{"compound": "(0001) CuGeAsTe surface", "space_group": "R3m, #160", "method": "RPBE", "remark": "relaxed again to a volume 9% larger than its try's", "adsorption energy of atomic oxygen at the GGA-RPBE level [eV]": 0.72, "CO adsorption energy (RPBE) [eV]": -0.67, "difference in adsorption energy (O minus CO) calculated with the RPBE functional [eV]": 1.39}
{"compound": "Cu2O(SO4)", "space_group": "C2/m", "system": "(10-1) surface", "method": "RPBE", "remark": "relaxed again to a c axis 7% longer than its try's", "adsorption energy of atomic oxygen at the GGA-RPBE level [eV]": 3.10}
{"compound": "Mn3Fe", "space_group": "Pmmm", "system": "(110) surface", "method": "RPBE", "remark": "relaxed again into space group P4/mmm", "adsorption energy of atomic oxygen at the GGA-RPBE level [eV]": -1.15, "adsorption energy of atomic nitrogen at the GGA-RPBE level [eV]": -1.15, "RPBE adsorption energy difference E_ads(N) − E_ads(O) [eV]": -0.002}
{"compound": "MnPtZn2", "space_group": "Fm-3m", "system": "(110) surface, slab: large", "method": "RPBE", "adsorption energy of atomic oxygen at the GGA-RPBE level [eV]": -0.226}
{"compound": "(113) UFeIr₂ surface", "space_group": "P4/mmm, #123", "system": "slab: large", "method": "RPBE", "adsorption energy of atomic oxygen at the GGA-RPBE level [eV]": -1.35}
{"compound": "(211) Zr₂NbGe₂ surface", "space_group": "P4/mbm, #127", "method": "RPBE", "adsorption energy of atomic oxygen at the GGA-RPBE level [eV]": -2.72}
{"compound": "(110) Fe₂Co₂Al surface", "space_group": "I4/mmm, #139", "system": "slab: large", "method": "RPBE", "adsorption energy of atomic oxygen at the GGA-RPBE level [eV]": -0.325}
{"compound": "(111) Cu3Au-type PaIr₃ surface", "method": "RPBE", "adsorption energy of atomic oxygen at the GGA-RPBE level [eV]": -0.46, "adsorption energy of atomic nitrogen at the GGA-RPBE level [eV]": -0.13, "RPBE adsorption energy difference E_ads(N) − E_ads(O) [eV]": 0.337}
{"compound": "(114) Y₃TaPt₁₂ surface", "space_group": "P4/mmm, #123", "method": "RPBE", "adsorption energy of atomic oxygen at the GGA-RPBE level [eV]": -0.48, "adsorption energy of atomic carbon at the GGA-RPBE level [eV]": 1.04, "RPBE adsorption energy difference E_ads(C) − E_ads(O) [eV]": 1.525}
{"compound": "BaPtAs", "space_group": "P213", "system": "(210) surface", "method": "RPBE", "adsorption energy of atomic oxygen at the GGA-RPBE level [eV]": -0.24, "CO adsorption energy (RPBE) [eV]": -0.87, "difference in adsorption energy (O minus CO) calculated with the RPBE functional [eV]": 0.64}
{"compound": "(001) niobium monoarsenide surface", "space_group": "I4₁md, #109", "system": "slab: large", "method": "RPBE", "adsorption energy of atomic oxygen at the GGA-RPBE level [eV]": -2.005}
{"compound": "(0001) Na₅Sn₂ surface", "space_group": "R3̄m, #166", "method": "RPBE", "remark": "relaxed again to a volume 10% larger than its try's", "adsorption energy of atomic oxygen at the GGA-RPBE level [eV]": -0.35, "OH adsorption energy (RPBE) [eV]": -1.63, "difference in adsorption energy (O minus OH) calculated with the RPBE functional [eV]": 1.28}
{"compound": "Fe3NiSi", "space_group": "P213", "system": "(110) surface", "method": "RPBE", "adsorption energy of atomic oxygen at the GGA-RPBE level [eV]": -0.54, "adsorption energy of atomic carbon at the GGA-RPBE level [eV]": 1.71, "RPBE adsorption energy difference E_ads(C) − E_ads(O) [eV]": 2.248}
{"compound": "(101̄2) Fe₂Co₃Si surface", "space_group": "P3̄m1, #164", "system": "slab: large", "method": "RPBE", "adsorption energy of atomic oxygen at the GGA-RPBE level [eV]": -0.409}
{"compound": "(110) B2 FeCo surface", "system": "slab: large", "method": "RPBE", "adsorption energy of atomic oxygen at the GGA-RPBE level [eV]": -0.427}
{"compound": "Mo2OsB2", "space_group": "Pnnm", "system": "(221) surface", "method": "RPBE", "adsorption energy of atomic oxygen at the GGA-RPBE level [eV]": -0.81, "adsorption energy of atomic carbon at the GGA-RPBE level [eV]": 0.63, "RPBE adsorption energy difference E_ads(C) − E_ads(O) [eV]": 1.437}
{"compound": "(100) PdSnSe₂ surface", "space_group": "Pbcm, #57", "system": "slab: large", "method": "RPBE", "adsorption energy of atomic oxygen at the GGA-RPBE level [eV]": 1.19, "CO adsorption energy (RPBE) [eV]": -0.03, "difference in adsorption energy (O minus CO) calculated with the RPBE functional [eV]": 1.22}
{"compound": "(100) A15 Mo₃Ge surface", "space_group": "Pm3̄n, #223", "method": "RPBE", "adsorption energy of atomic oxygen at the GGA-RPBE level [eV]": -1.24, "adsorption energy of atomic carbon at the GGA-RPBE level [eV]": 1.80, "RPBE adsorption energy difference E_ads(C) − E_ads(O) [eV]": 3.04}
{"compound": "PrAg2Zn3", "space_group": "P6/mmm", "system": "(10-10) surface", "method": "RPBE", "adsorption energy of atomic oxygen at the GGA-RPBE level [eV]": -2.08}
{"compound": "(111) fcc elemental iron surface", "space_group": "Fm3̄m, #225", "method": "RPBE", "adsorption energy of atomic oxygen at the GGA-RPBE level [eV]": -0.90}
{"compound": "(001) MgCoNi surface", "space_group": "Amm2, #38", "method": "RPBE", "adsorption energy of atomic oxygen at the GGA-RPBE level [eV]": -0.95, "OH adsorption energy (RPBE) [eV]": -1.32, "difference in adsorption energy (O minus OH) calculated with the RPBE functional [eV]": 0.37}
{"compound": "(0001) Pt₅Cu₆ surface", "space_group": "R3̄m, #166", "system": "slab: large", "method": "RPBE", "adsorption energy of atomic oxygen at the GGA-RPBE level [eV]": 0.68, "OOH adsorption energy (RPBE) [eV]": 3.33, "difference in adsorption energy (O minus OOH) calculated with the RPBE functional [eV]": -2.65}
{"compound": "(112) MnCuAl₂ surface", "space_group": "I4/mmm, #139", "system": "slab: large", "method": "RPBE", "adsorption energy of atomic oxygen at the GGA-RPBE level [eV]": -0.343}
{"compound": "(101̄0) Hf₉W₄B surface", "space_group": "P6₃/mmc, #194", "method": "RPBE", "adsorption energy of atomic oxygen at the GGA-RPBE level [eV]": -3.10, "adsorption energy of atomic carbon at the GGA-RPBE level [eV]": 0.42, "RPBE adsorption energy difference E_ads(C) − E_ads(O) [eV]": 3.52}
{"compound": "(101̄0) Zr₅Sn₃N surface", "space_group": "P6₃/mcm, #193", "system": "slab: large", "method": "RPBE", "adsorption energy of atomic oxygen at the GGA-RPBE level [eV]": -2.311}
{"compound": "(100) Mn₃Co₄Si surface", "space_group": "I4/mmm, #139", "method": "RPBE", "adsorption energy of atomic oxygen at the GGA-RPBE level [eV]": -0.937}
{"compound": "(001) LaZnAl surface", "space_group": "C2/m, #12", "method": "RPBE", "adsorption energy of atomic oxygen at the GGA-RPBE level [eV]": -1.85, "CO adsorption energy (RPBE) [eV]": -0.98, "difference in adsorption energy (O minus CO) calculated with the RPBE functional [eV]": -0.88}